DFT results

Q: What does ωB97X-D3(BJ) give for the gas-phase ligand exchange via proton transfer YCl3 + CH3CH(CH3)OH → Y(CH3CH(CH3)O)Cl2 + HCl?
A: The r(Y–O) for the bond formed in the first product is 1.98 Å, the BO_Mayer(Y–O) of the new bond in product 1 is 0.97, the net atomic charge of Y in the first product by Hirshfeld partitioning is 0.89 e, the new H–Cl bond length in the second product is 1.28 Å and the Mayer bond index for the H-Cl bond formed in the second product is 0.99.